DFT results

| crystal | space group | case | theory | theoretical smallest direct gap [eV] |
|---|---|---|---|---|
| SnSiO4 | P2_1, no. 4 | 3 GPa | HSE06@PBE | 4.186 |
| Sc3Al2N5 | Immm, no. 71 | - | GGA-PBEsol | 1.010 |
| MgLaYO4 | I4mm, no. 107 | fixed MgLaScO4 cell | HSE | 4.422 |
| HfZrO4 | P-4m2, no. 115 | +2.4% biaxial strain in (001), no Poisson relaxation | HSE | 5.617 |